| compound | system | functional | remark | result |
|---|---|---|---|---|
| elementary step CH3CH2CH2* + * → CH3CHCH2* + H* on Mo(321) | - | r2SCAN+rVV10//rev-vdW-DF2 | not checked against measurements | reaction energy (each species adsorbed separately) -0.48 eV |
| cyclo[CH2CH2CH2CH2CH2CH2CH2CH]* + * → cyclo[CH2CH2CH2CH2CH2CH2CHCH]* + H* over Ru(0001) | - | optB88-vdW//rev-vdW-DF2 | not checked against measurements | reaction energy (each species adsorbed separately) -0.59 eV |
| methylated amorphous SiO2 with 2.8 Si-CH3/nm² and 1.4 OH/nm² (model of SiOCH) | reaction Ru(tmm)(CO)3 → Ru(tmm)(CO)2* + CO (Ru(tmm)(CO)3 = tricarbonyl(trimethylenemethane)ruthenium) at a full inhibitor layer of bis(dimethylamino)dimethylsilane (bound by SiMe2(NMe2)2 + H* → SiC4H12N* + C2H7N; 0.7 per nm²), cell footprint 1.45 nm² | r2SCAN+rVV10 | not checked against measurements; one patch of a glass that a learned potential made; the slab may have a lower form | reaction energy (from the separated reactants to the separated products) 1.37 eV |